Simulation summary

According to transition-state theory on PBEsol, one Sb adatom at the triangular-microfaceted B step of the Ru(0001) surface (remark: the same calculation in r2SCAN+rVV10 missed its lab check on barriers; the prefactor is assumed, and may be tenfold off) has a rate per path of descending the step by exchange (25 °C) of 2.8e-05 s⁻¹, a rate per path of descending the step by exchange (100 °C) of 0.067 s⁻¹, a rate per path of descending the step by exchange (250 °C) of 480 s⁻¹ and a rate per path of descending the step by exchange (400 °C) of 65000 s⁻¹.

At the transition-state theory on RPBE with r2SCAN+rVV10's prefactor level, one Sn adatom at the triangular-microfaceted B step of the Ag(111) surface (remark: the same calculation in r2SCAN+rVV10 missed its lab check on barriers; the adatom is metastable, as it's lower once it enters or rearranges the surface; the prefactor is assumed, and may be tenfold off; only a scale, as the barrier is under 3 kT) shows a rate per path of descending the step by exchange (25 °C) of 1.3e+12 s⁻¹, a rate per path of descending the step by exchange (100 °C) of 1.3e+12 s⁻¹, a rate per path of descending the step by exchange (250 °C) of 1.3e+12 s⁻¹ and a rate per path of descending the step by exchange (400 °C) of 1.3e+12 s⁻¹.

According to transition-state theory on r2SCAN+rVV10 with PBEsol's prefactor, an Ag monomer at a close-packed step on V(110) (remark: this method missed its lab check on barriers; the program warned about an electronic state; the prefactor is assumed, and may be tenfold off) has a rate per path of descending the step by exchange (25 °C) of 28000 s⁻¹, a rate per path of descending the step by exchange (100 °C) of 950000 s⁻¹, a rate per path of descending the step by exchange (250 °C) of 5.3e+07 s⁻¹ and a rate per path of descending the step by exchange (400 °C) of 5e+08 s⁻¹.

At the transition-state theory on RPBE with PBEsol's prefactor level, a single Hf adatom at an A step (with a square microfacet) of Pt(111) (remark: the same calculation in r2SCAN+rVV10 missed its lab check on barriers; the adatom is metastable, as it's lower once it enters or rearranges the surface; the prefactor is assumed, and may be tenfold off; only a scale, as the barrier is under 3 kT) shows a rate per path of descending the step by exchange (25 °C) of 7.3e+11 s⁻¹, a rate per path of descending the step by exchange (100 °C) of 9.2e+11 s⁻¹, a rate per path of descending the step by exchange (250 °C) of 1.2e+12 s⁻¹ and a rate per path of descending the step by exchange (400 °C) of 1.4e+12 s⁻¹.

According to transition-state theory on RPBE with r2SCAN+rVV10's prefactor, a single Ag adatom at an A step (with a square microfacet) of Zn(0001) (remark: the same calculation in r2SCAN+rVV10 missed its lab check on barriers; the prefactor is assumed, and may be tenfold off; only a scale, as the barrier is under 3 kT) has a rate per path of descending the step by exchange (25 °C) of 6.1e+11 s⁻¹, a rate per path of descending the step by exchange (100 °C) of 7.1e+11 s⁻¹, a rate per path of descending the step by exchange (250 °C) of 8.5e+11 s⁻¹ and a rate per path of descending the step by exchange (400 °C) of 9.4e+11 s⁻¹.

According to transition-state theory on RPBE with PBEsol's prefactor, a Zn monomer at a close-packed step on Rh(100) (remark: the same calculation in r2SCAN+rVV10 missed its lab check on barriers; the prefactor is assumed, and may be tenfold off) has a rate per path of descending the step by exchange (25 °C) of 4.6e-09 s⁻¹, a rate per path of descending the step by exchange (100 °C) of 7.5e-05 s⁻¹, a rate per path of descending the step by exchange (250 °C) of 4.7 s⁻¹ and a rate per path of descending the step by exchange (400 °C) of 2200 s⁻¹.